DFT results

| Formula | Space group | Method | Calculated electronic band gap [eV] |
|---|---|---|---|
| GeSi2N4 | Pm | PBEsol0 | 5.74 |
| Sc4O3S3 | P2/m | r²SCAN | 0.44 |